Calculated properties

- (210)-oriented CoNiB2 surface (space group #11): DFT (r2SCAN) r2SCAN-calculated energy of nondissociative adsorption of NH3 -1.00 eV
- (001)-oriented MgAlVO4 surface (space group #91): DFT (r2SCAN) r2SCAN-calculated energy of nondissociative adsorption of NH3 -0.78 eV
- (001)-oriented Sr5ZnSn2N2 surface (space group #123): DFT (r2SCAN) r2SCAN-calculated energy of nondissociative adsorption of NH3 -0.62 eV
- (100)-oriented Sn3Si surface (space group #122): DFT (r2SCAN) r2SCAN-calculated energy of nondissociative adsorption of NH3 -0.85 eV
- (111)-oriented YMgNi4 surface (space group #216): DFT (r2SCAN) r2SCAN-calculated energy of nondissociative adsorption of NH3 -0.95 eV
- Dy3Co11B4 (space group P6/mmm), (0001) surface: DFT (r2SCAN) r2SCAN-calculated energy of nondissociative adsorption of NH3 -0.90 eV
- (3-2-12)-oriented CuSc7S6 surface (space group #148): DFT (r2SCAN) r2SCAN-calculated energy of nondissociative adsorption of NH3 -0.94 eV
- (0001)-oriented La3Ni13B2 surface (space group #191): DFT (r2SCAN) r2SCAN-calculated energy of nondissociative adsorption of NH3 -0.67 eV
- (10-1)-oriented tau1-Fe3Al3Si2 surface: DFT (r2SCAN) r2SCAN-calculated energy of nondissociative adsorption of NH3 -1.23 eV
- (103)-oriented La4GeN3 surface (space group #11): DFT (r2SCAN) r2SCAN-calculated energy of nondissociative adsorption of NH3 -0.95 eV
- NiAs-type ScTe (space group P63/mmc), (10-10) surface: DFT (r2SCAN) r2SCAN-calculated energy of nondissociative adsorption of NH3 -1.07 eV
- (110)-oriented Co2MnGe surface (space group #225): DFT (r2SCAN) r2SCAN-calculated energy of nondissociative adsorption of NH3 -0.76 eV
- (112)-oriented TiAl3-type HfGa3 surface: DFT (r2SCAN) r2SCAN-calculated energy of nondissociative adsorption of NH3 -1.05 eV
- (102)-oriented LaCuGeO surface (space group #129): DFT (r2SCAN) r2SCAN-calculated energy of nondissociative adsorption of NH3 -0.78 eV
- (011)-oriented Ca2ZnGa surface (space group #26): DFT (r2SCAN) r2SCAN-calculated energy of nondissociative adsorption of NH3 -0.87 eV
- (010)-oriented Sr2Ca3C3P2 surface (space group #62): DFT (r2SCAN) r2SCAN-calculated energy of nondissociative adsorption of NH3 -1.18 eV